Simulation summary

Task: estimate the HSE06 hybrid DFT result for the N-N pair (N_O–N_O) in anatase TiO2 in I41/amd, tetragonal (charge +1, spin 1/2, about Cs symmetry, nucleus: Ti with 4 O at 1.88 to 1.93 Å and 2 N at 1.93 to 2.09 Å, 2.09 Å from the atom with the most spin) (remark: hardly checked against measurements for such a metal; this charge is never the stable one; much of the isotropic part may be the PAW potential's error; the orbital term is left out, and may be large).
Answer: ⁴⁷Ti principal hyperfine coupling constant (smallest in magnitude) 2.96 MHz, intermediate-magnitude principal value of the ⁴⁷Ti hyperfine tensor 3.28 MHz, ⁴⁷Ti hyperfine matrix eigenvalue with the largest absolute value 5.66 MHz and core-polarization contribution to the ⁴⁷Ti isotropic hyperfine coupling 1.69 MHz